First-principles data

Q: What does DFT (r2SCAN) give for Ag1 Pd2 Sc4 Zn1 [No. 166]?
A: The bandwidth of hyperbolic dispersion is 0.00 eV and the interband ε2 averaged over 800–2500 nm is 15.

Q: What does DFT (r2SCAN) give for Ni2 Si2 Tm1 [No. 139]?
A: The bandwidth of hyperbolic dispersion is 0.00 eV and the interband ε2 averaged over 800–2500 nm is 29.

Q: What does DFT (r2SCAN) give for NiRh3 [I4/mmm]?
A: The bandwidth of hyperbolic dispersion is 0.00 eV and the interband ε2 averaged over 800–2500 nm is 90.

Task: estimate the DFT (r2SCAN) result for Pt4 Sn3 Sr2 Zr1 [No. 115].
Answer: bandwidth of hyperbolic dispersion 0.00 eV and interband ε2 averaged over 800–2500 nm 31